{"compound": "LiLuNiPb", "space_group": "F-43m", "system": "+1% biaxial strain in the (001) plane", "method": "rev-vdW-DF2", "remark": "doubtful: the gap is so narrow that the bands may be inverted", "mh* (harmonic average over directions) [m0]": 0.220}
{"compound": "RbK2Cu3Sb2", "space_group": "R-3m", "method": "DFT-PBEsol", "mh* (harmonic average over directions) [m0]": 0.573, "polycrystalline shear modulus in the Voigt-Reuss-Hill approximation [GPa]": 12.16, "Hill Young's modulus EH [GPa]": 30.89, "C11 [GPa]": 37.75, "C12 [GPa]": 13.79}
{"compound": "C10Br8", "space_group": "P2_1/c", "method": "r2SCAN+D3(BJ)", "mh* (harmonic average over directions) [m0]": 1.791}
{"compound": "In4Ga2Se5S", "space_group": "P3m1", "system": "at p = 8 GPa", "method": "r2SCAN+D3(BJ)", "mh* (harmonic average over directions) [m0]": 0.293}
{"compound": "Mg3P2O8", "space_group": "Cmce", "system": "(001) biaxial strain, ε = -1%", "method": "DFT-PBEsol", "remark": "doubtful", "mh* (harmonic average over directions) [m0]": 2.485}
{"compound": "fluorite CaF2", "method": "DFT-PBEsol", "mh* (harmonic average over directions) [m0]": 2.037}
{"compound": "Na4GaCl5", "space_group": "C2/m", "system": "(001) biaxial strain, ε = +2%", "method": "DFT-PBEsol", "mh* (harmonic average over directions) [m0]": 2.240, "E(ε) − E(0) [meV/atom]": 2.128, "mean in-plane stress σ∥ (positive = tensile) [GPa]": 0.882}
{"compound": "C14H8O2", "space_group": "P2_1/c", "system": "at p = 1.5 GPa", "method": "rVV10", "remark": "doubtful", "mh* (harmonic average over directions) [m0]": 3.795}
{"compound": "MgGeO3", "space_group": "R3", "system": "-3.6% biaxial strain in the (0001) plane", "method": "DFT-r2SCAN", "remark": "doubtful", "mh* (harmonic average over directions) [m0]": 1.881}
{"compound": "1:2 ordered perovskite Ba3MgTa2O9", "system": "at p = 9 GPa", "method": "DFT-r2SCAN", "remark": "doubtful", "mh* (harmonic average over directions) [m0]": 1.261}
{"compound": "SrGeBr6", "space_group": "Fm-3m", "method": "DFT-r2SCAN", "remark": "doubtful", "mh* (harmonic average over directions) [m0]": 1.656}
{"compound": "Zn5HgS6", "space_group": "P1", "method": "DFT-PBEsol", "mh* (harmonic average over directions) [m0]": 0.470, "median energy of optical transitions [eV]": 4.885}
{"compound": "C8H18N2Te4", "space_group": "C2/m", "system": "under biaxial strain of +1.5% in the (100) plane, other dimensions fixed", "method": "r2SCAN+D3(BJ)", "mh* (harmonic average over directions) [m0]": 1.121}
{"compound": "CsKTeSe", "space_group": "P3m1", "method": "mTASK", "remark": "doubtful", "mh* (harmonic average over directions) [m0]": 2.960}
{"compound": "Hf2ZrSnS8", "space_group": "P1", "system": "at p = 1.5 GPa", "method": "r2SCAN+D3(BJ)", "mh* (harmonic average over directions) [m0]": 0.647}
{"compound": "C6H2Cl2O4", "space_group": "P21/c", "method": "r2SCAN+D3(BJ)", "mh* (harmonic average over directions) [m0]": 2.896}
{"compound": "Hf3ZrO8", "space_group": "R-3m", "system": "at p = 15 GPa", "method": "WC", "mh* (harmonic average over directions) [m0]": 0.706}
{"compound": "BaHfSb2O8", "space_group": "C2/m", "system": "(001) biaxial strain, ε = +1.5%", "method": "DFT-r2SCAN", "remark": "doubtful", "mh* (harmonic average over directions) [m0]": 3.749}
{"compound": "C7H5NO5", "space_group": "P-1", "method": "r2SCAN+D4", "mh* (harmonic average over directions) [m0]": 3.014}
{"compound": "GaAl6NAs6", "space_group": "Cm", "method": "DFT-r2SCAN", "mh* (harmonic average over directions) [m0]": 0.371}
{"compound": "Ag3HfBr7", "space_group": "Cm", "method": "DFT-PBEsol", "mh* (harmonic average over directions) [m0]": 1.541}
{"compound": "Sc4In3N7", "space_group": "I4/mmm", "method": "DFT-r2SCAN", "mh* (harmonic average over directions) [m0]": 0.504, "median energy of optical transitions [eV]": 5.516}
{"compound": "beta-TeO3", "system": "-0.8% uniaxial strain parallel to [0001]", "method": "SG4", "mh* (harmonic average over directions) [m0]": 2.667, "E(ε) − E(0) [meV/atom]": 0.447, "applied uniaxial stress (σ > 0 for tension) [GPa]": -1.480}
{"compound": "SrTa2O6", "space_group": "P4/mmm", "system": "(001) biaxial strain, ε = +2%", "method": "DFT-PBEsol", "remark": "doubtful", "mh* (harmonic average over directions) [m0]": 1.484}
{"compound": "Pb4H6Cl10Si4", "space_group": "P-1", "method": "rVV10", "remark": "doubtful", "mh* (harmonic average over directions) [m0]": 4.520}
{"compound": "LiSiNO", "space_group": "Pmmn", "method": "DFT-r2SCAN", "remark": "doubtful", "mh* (harmonic average over directions) [m0]": 0.701}
{"compound": "Ba2ScBiHf2O9", "space_group": "Cmmm", "method": "DFT-PBEsol", "remark": "doubtful", "mh* (harmonic average over directions) [m0]": 1.578}
{"compound": "KLi3S2", "space_group": "R-3m", "method": "r2SCAN-L", "mh* (harmonic average over directions) [m0]": 1.325}
{"compound": "CI2OS", "space_group": "P21/c", "method": "vdW-DF2", "mh* (harmonic average over directions) [m0]": 1.486}
{"compound": "C2F3N", "space_group": "P2_1/c", "system": "at p = 1.5 GPa", "method": "DFT (LDA)", "remark": "doubtful", "mh* (harmonic average over directions) [m0]": 8.961}
{"compound": "YTaN2O", "space_group": "Fmmm", "method": "SCAN", "mh* (harmonic average over directions) [m0]": 0.353}
{"compound": "InTaO4", "space_group": "Cmcm", "method": "TPSS", "mh* (harmonic average over directions) [m0]": 1.519}